First-principles data

We ran r2SCAN ΔSCF on r2SCAN+rVV10 geometries on a surface Ir atom (bonded to 9 Ir; 1.3 Å below the surface's top heavy atom; one of 4 alike) of Ir(111) surface with a 1/4 ML (2×2) oxygen overlayer in fcc hollow sites and found that its Ir 4f7/2 binding energy (referenced to the Fermi level, calibrated to one measured line) is 60.08 eV, its Ir 4f7/2 relative binding energy (substrate line set to zero) is -0.73 eV, its Ir 4f7/2 XPS shift due to initial-state effects, measured from the substrate's own peak is -0.71 eV and its final-state contribution to the Ir 4f7/2 core-level shift relative to the substrate peak is -0.02 eV.